amorphous SiO2 with an OH coverage of 4.1 nm⁻², etch step (*O)3Si(OH) + HF(g) + NH3(g) → (*O)2SiF(OH) + *OH + NH3(g) (HF breaking the Si-O back bond, with NH3 as the proton's relay), one Si at the site coordinated before the step to O at 1.60, 1.63, 1.64 and 1.64 Å, 1.45 nm² simulation cell | r²SCAN+rVV10 (remark: one patch of a glass that a learned potential made; one site of one small amorphous model; the surface is metastable, as it has a lower form) | ΔZPE of co-adsorption of both reactants, pre-reaction: 0.17 eV | zero-point vibrational energy correction to the overall reaction energy, separated reactants to separated products: 0.09 eV
H-terminated Si(100)-(2×1), one H per dimer atom, etch step (*Si)2(*SiH)SiF + HF(g) + NH3(g) → (*Si)2SiF2 + *SiH2 + NH3(g) (HF breaking the Si-Si dimer bond, with NH3 as the proton's relay), 1.18 nm² surface cell | r²SCAN+rVV10 | ΔZPE of co-adsorption of both reactants, pre-reaction: 0.16 eV | zero-point vibrational energy correction to the overall reaction energy, separated reactants to separated products: 0.03 eV
β-Si3N4(0001) slab capped with 6.0 NH2/nm² and 6.0 NH/nm², etch step (*N)2(*NH)SiF + HF(g) + H2O(g) → (*N)2SiF2···*NH2 + H2O(g) (HF adding across the Si-N back bond (to *NH), with H2O as the proton's relay; biaxially strained by +4%), 1.62 nm² surface cell | r²SCAN+rVV10 | zero-point correction ΔE_ZPE to the adsorption energy of the co-adsorbed reactant pair: 0.19 eV | zero-point contribution to ΔE_rxn from separated reactants to separated products: 0.14 eV